At the PET-OMAD-S (machine-learned potential) level, Zn4TeSSe2 (Cm) shows a mean atomic volume of 22.9 Å³ per atom.